DFT results

compound & space group & system & expt. & theory & remark & result \\
\hline
Sr4ZnCdSn4O2S12 & P-4 & - & - & r2SCAN+rVV10 & doubtful & hole mass (harmonic mean over directions) 1.587 m_e \\
Al4Ag & No. 166 & under uniaxial strain of -3.6% in the [1-100] direction & - & HSE06 hybrid DFT & - & volume 16.2 Å³ per atom \\
β-BBO (BBO) & - & under uniaxial strain of +1% in the [0001] direction & unstrained BaB2O4 (β, R3c): band gap = 6.43 eV (single crystal, 298 K, direct) & GGA-PBEsol & - & computed band gap 4.82 eV \\
Li2NiBr5 & Cm & - & - & GGA-PBEsol & - & lattice constant a 9.992 Å; lattice constant b 8.751 Å; lattice constant c 5.257 Å; density 4.009 g/cm³; mean distance to the nearest neighbour 2.444 Å; β of the conventional cell 121.7 ° \\